Calculated properties

formula  space group  system  theory  remark  isotropic ²⁹Si hyperfine coupling a [MHz]  axial ²⁹Si hyperfine coupling b (A∥ = a + 2b) [MHz]
c-silicon  -  pair made of an oxygen interstitial defect and a nitrogen interstitial defect (O_i–N_i), charge 0, spin 1/2, about Cs symmetry, nucleus: Si with 4 Si at 2.34 to 2.36 Å, 3.78 Å from the atom with the most spin, mean of 2 alike  DFT-HSE06  this charge is never the stable one; the isotropic part lacks core polarization  -26.2  -3.47
4H-SiC  P63mc  Mg on Si's site next to a vacancy of C, 4H polytype, charge -1, spin 1/2, on the hexagonal site of C and the quasi-cubic site of Si, about Cs symmetry, nucleus: Si with 4 C at 1.88 to 1.89 Å, 6.26 Å from the atom with the most spin, mean of 2 alike  DD-PBE0 on HSE06 geometries  the isotropic part lacks core polarization  -16.0  -1.15